First-principles data

| formula | case | method | remark | parent-crystal ΔE vs. bulk monoclinic (P21/c) [meV per cation] |
|---|---|---|---|---|
| freestanding (101)-oriented HfO2 thin film 8 cation layers thick, cut from the ferroelectric orthorhombic Pca2_1 phase | polar axis along c, 3 HF adsorbed on each surface per 36 Å² cell | r2SCAN on r2SCAN+rVV10 geometries | not checked against measurements | 61.7 |
| freestanding (111)-oriented ZrO2 thin film 10 cation layers thick, cut from the ferroelectric orthorhombic Pca2_1 phase | polar axis ∥ c, adsorbate-free | one-shot HSE06 on r2SCAN+rVV10 orbitals and geometries | not checked against measurements | 62.4 |